- O vacancy near the amorphous HfO2/amorphous InGaZn4O7 interface, site in the amorphous InGaZn4O7 film, 2.0 Å off interface 2, bonds to 1 gallium, 1 indium and 2 zinc: r2SCAN meta-GGA (remark: one site in one model; one charge is only metastable; the defect moves or rebonds away from this site; includes a wider rearrangement of the stack; not converged with the cell's size; a lower structure may be missing; the same calculation in HSE06 missed its lab check) defect level (+2/+1) above EV of a-InGaZn4O7 2.60 eV
- Zn-site Hf with added H close to the a-Al2O3/a-InGaZn4O7 interface, d_int = 2.3 Å (in a-InGaZn4O7, from interface #1): TASK (remark: one site in one model; a metastable level in HSE06; the same calculation in HSE06 missed its lab check) defect level (+2/+1) above EV of a-InGaZn4O7 1.16 eV